DFT results

self-trapped holes (a peroxide at charge +2) in amorphous Ga-Zn oxide (Ga:Zn = 5:1), on atoms within a few Å of an O site at the top of the valence band, originally bonded to Ga at 1.82 Å, Ga at 1.86 Å, Ga at 1.92 Å, Fermi level at the conduction band minimum, against the perfect film
functional: HISS
remark: a learned potential made the glass; not checked against measurements, and a related check on crystals missed; one site in one model
charged-state formation energy (q = +2): 6.10 eV

amorphous Ga-Zn-O with Ga:Zn = 2:1, O atom (neighbours Ga at 1.86 Å (which has 5 O), Ga at 1.90 Å (5 O), Zn at 2.00 Å (5 O)), defect-free, quenched sample 1, 1 eV broadening, energy scale calibrated to ZnO's measured peak
functional: r2SCAN with half a core hole
remark: such values missed their lab check; a learned potential made the glass
photon energy at which the O K-edge absorption cross section first reaches 0.25 Mb: 532.41 eV
intensity-weighted mean energy of the O K-edge absorption (528–548 eV): 539.09 eV
photon energy of the 1st of 2 absorption maxima at the oxygen K edge: 534.6 eV
energy of the 2nd of 2 maxima in the oxygen K-edge X-ray absorption spectrum: 538.5 eV

amorphous oxide with a metal composition of In:Ga:Zn = 5:1:3, In atom (bonded to 6 O; 3.71 Å from the defect) at interstitial H (charge -1; as H on metal; nearest metals Zn at 1.7 Å, In at 1.9 Å, In at 2.7 Å, In at 3.3 Å and Ga at 3.3 Å)
functional: LAK on r2SCAN geometries
remark: such values missed their lab check, which had only other elements; a learned potential made the glass; usually not the lowest form at this charge
¹¹⁵In NMR quadrupolar coupling parameter C_Q: 60 MHz

reaction Al(C2H5)3* → Al(C2H5)2* + C2H5* on Al-terminated γ-TiAl(110) precovered with 2.9 CH3CH(CH3)O per nm², 1.37 nm² cell
functional: r2SCAN+rVV10//rev-vdW-DF2
remark: the same calculation in rev-vdW-DF2 missed its lab check on clean surfaces' barriers; the saddle has no imaginary mode on a rigid slab; any barrier to entering the layer is left out; the slab's lower magnetic state isn't used
Ea,app (from the gas-phase reactant): -1.08 eV

the reaction OCHC(C)CHO* → CCCHO* + HCO* on Ir(100)
functional: rev-vdW-DF2
remark: not checked against measurements
reaction energy with each species adsorbed separately: -0.12 eV

monoclinic HfO2, V_O-Sc_Hf complex, charge +2, spin 1/2, on the O site with 3 Hf at a mean 2.08 Å, about C1 symmetry
functional: PBEsol on HSE06 geometries
total net spin on hafnium atoms: -0.02 electrons
total net spin on oxygen atoms: 1.03 electrons
total net spin on scandium atoms: -0.01 electrons

unmodified GaN (10-10) surface, ordered monolayer of the thiol C6HF5S (R-SH → RS* + H*, R = pentafluorophenyl, H* on a surface anion), 2.43 molecules per nm², 2 per cell
functional: r2SCAN+rVV10 on rev-vdW-DF2 geometries
remark: not checked against measurements
monolayer formation energy per molecule from the uncoated substrate and the vapor (negative values favorable): -3.44 eV

hafnon (HfSiO4), P_Si-F_O complex, charge -1, spin 1/2, about C1 symmetry, nucleus: O with 1 Si at 1.66 Å and 2 Hf at 2.07 to 2.28 Å, 2.87 Å from the atom with the most spin
functional: r2SCAN on HSE06 geometries
remark: this charge is never the stable one; in a test radical the isotropic part was over 25% off the all-electron value
¹⁷O isotropic hyperfine coupling constant: -13.6 MHz
anisotropic ¹⁷O hyperfine coupling constant b (A∥ = a + 2b): -1.83 MHz